Calculated properties

| Formula | System | Method | Remark | Quadrupole coupling eQVzz/h of ¹¹⁵In [MHz] | Field-gradient asymmetry η | Net spin on the atom (in its Voronoi cell) [electrons] | Net s spin on the atom (in its PAW sphere) [electrons] | Net p spin on the atom (in its PAW sphere) [electrons] | Net d spin on the atom (in its PAW sphere) [electrons] |
|---|---|---|---|---|---|---|---|---|---|
| cubic In₂O₃ | tellurium at the oxygen position, charge +1, spin 1/2, about C1 symmetry, nucleus: In with 6 O at 2.12 to 2.25 Å, 4.24 Å from the atom with the most spin | HSE06 | this charge is never the stable one | 153 | 0.64 | 0.007 | 0.003 | 0.003 | 0.003 |